{"formula": "Hg5CdMg2S8", "sg": "I-42m", "xc": "PBEsol+D3", "remark": "doubtful: it includes the strain energy of another functional's geometry", "E_mix (ref. MgCd3S4 and MgHg3S4, both P-4m2) [meV/atom]": 0.147}